First-principles data

r2SCAN meta-GGA predicts that a neutral Cd-site vacancy (V(Cd)) (site 2 of 3) in ordered Cd0.6Hg0.4Te [No. 8] (supercell of 30 atoms) has a mean outward shift of the defect site's first shell of neighbours of -0.247 Å and a largest shift of a host atom of 0.311 Å.
r2SCAN meta-GGA predicts that a neutral Ru-site vacancy (V(Ru)) (site 1 of 2) in Al9 Ni1 Ru2 Ti4 [No. 99] (supercell of 32 atoms) has a mean outward shift of the defect site's first shell of neighbours of 0.020 Å and a largest shift of a host atom of 0.069 Å.
r2SCAN meta-GGA predicts that a neutral N-site vacancy (V(N)) in Ag1 C1 N1 O1 [No. 160] (supercell of 32 atoms) has a mean outward shift of the defect site's first shell of neighbours of -0.780 Å and a largest shift of a host atom of 0.780 Å.
r2SCAN meta-GGA gives a neutral Ta antisite on the Nb site (Ta(Nb)) (site 1 of 2) in ordered Ta0.2Nb0.8C [No. 166] (supercell of 40 atoms) a mean outward shift of the defect site's first shell of neighbours of -0.015 Å and a largest shift of a host atom of 0.016 Å.
r2SCAN meta-GGA predicts that a neutral O-site vacancy (V(O)) (next to 2 Al and 1 Fe) in Al1 Fe1 O4 [No. 109] (supercell of 36 atoms) (remark: not the ground state) has a mean outward shift of the defect site's first shell of neighbours of 0.218 Å and a largest shift of a host atom of 0.308 Å.
DFT (PBEsol) predicts that a neutral vanadium antisite on the Mg site in Mg2 O3 V1 [No. 12] (supercell of 48 atoms) has a mean outward shift of the defect site's first shell of neighbours of 0.031 Å and a largest shift of a host atom of 0.144 Å.
r2SCAN meta-GGA gives a neutral Cu-site vacancy (V(Cu)) (site 4 of 4) in Au1 Cu7 Sn8 [No. 164] (supercell of 48 atoms) a mean outward shift of the defect site's first shell of neighbours of -0.069 Å and a largest shift of a host atom of 0.088 Å.
r2SCAN meta-GGA gives a neutral I vacancy (site 3 of 3) in Na4LiI5 [Immm] (50-atom cell) a mean outward shift of the defect site's first shell of neighbours of -0.107 Å and a largest shift of a host atom of 0.160 Å.